DFT results

InS (indium monosulfide), two-dimensional (2D) nanosheet, 180°-twisted bilayer with S in the hollow position | revPBE+D3(BJ) | ionisation energy: 6.0 eV
HfSe2 (hafnium diselenide), two-dimensional (2D) nanosheet | PBE+D3(BJ) | ionisation energy: 6.3 eV
InGaSe2, sheet | HSE (remark: doubtful) | ionisation energy: 6.4 eV
GaInTe2, two-dimensional (2D) nanosheet, two stacked monolayers, same orientation, tellurium over hollow sites | PBEsol+D3(BJ) (remark: doubtful) | ionisation energy: 4.7 eV
GaInS2, two-dimensional (2D) nanosheet, 180°-twisted bilayer, S-on-Ga stacking | PBE+D3 (remark: doubtful) | ionisation energy: 5.7 eV
Bi2Te3 (bismuth(III) telluride), two-dimensional (2D) nanosheet, bilayer, parallel stacking, Te over Bi | HSE06@PBE | ionisation energy: 5.1 eV
Bi2Se2Te, two-dimensional (2D) nanosheet, 180°-twisted bilayer, Se-on-Te stacking | PBE+D3(BJ) | ionisation energy: 5.5 eV
GaS (gallium(II) sulfide), two-dimensional (2D) nanosheet, 180°-twisted bilayer, S-on-Ga stacking | HSE06@PBE | ionisation energy: 6.5 eV
PtO2, sheet, two layers, turned 180°, O over a deeper O | GGA-PBE | ionisation energy: 6.9 eV
WS2 (tungsten disulphide), two-dimensional (2D) nanosheet | LAK | ionisation energy: 5.9 eV
BiSbSTe2, two-dimensional (2D) nanosheet, bilayer, parallel stacking, Te over S | r2SCAN+D3(BJ) (remark: doubtful) | ionisation energy: 6.2 eV
SnSiCS, two-dimensional (2D) nanosheet, 180°-twisted bilayer, Sn-on-S stacking | GGA-PBEsol (remark: doubtful) | ionisation energy: 3.7 eV
Zn2PI, two-dimensional (2D) nanosheet, bilayer, parallel stacking, I over P | PBE+D3 (remark: doubtful) | ionisation energy: 4.4 eV
CuI (copper iodide), two-dimensional (2D) nanosheet, bilayer, parallel stacking, I over Cu | r2SCAN+D3(BJ) | ionisation energy: 4.9 eV
SnSe2 (tin(IV) selenide), two-dimensional (2D) nanosheet, bilayer, parallel stacking, Se over Se | HSE06@PBE | ionisation energy: 6.4 eV
In2SeS, two-dimensional (2D) nanosheet, bilayer, parallel stacking, S over Se | PBE+D3(BJ) (remark: doubtful) | ionisation energy: 5.7 eV
Sc2CdSe4, two-dimensional (2D) nanosheet | HSE03 | ionisation energy: 5.7 eV
WSTe, two-dimensional (2D) nanosheet, bilayer, parallel stacking, S over W | r²SCAN (remark: doubtful) | ionisation energy: 3.2 eV
GeC (germanium carbide), two-dimensional (2D) nanosheet, two stacked monolayers, same orientation, carbon over hollow sites | HSE (remark: doubtful) | ionisation energy: 5.4 eV
HgPbTe2, two-dimensional (2D) nanosheet, double layer, interlayer rotation 180°, Te–Te eclipsed across the interface | r2SCAN+rVV10 (remark: doubtful) | ionisation energy: 5.3 eV
InGaSSe, sheet | PBE+rVV10L (remark: doubtful) | ionisation energy: 6.4 eV
InTe (indium monotelluride), two-dimensional (2D) nanosheet, 180°-twisted bilayer, Te-on-In stacking | LDA | ionisation energy: 5.2 eV
GeSb2STe3, two-dimensional (2D) nanosheet | LDA (remark: doubtful) | ionisation energy: 4.7 eV
PtS2, sheet, two layers, turned 180°, S over S | r²SCAN | ionisation energy: 6.3 eV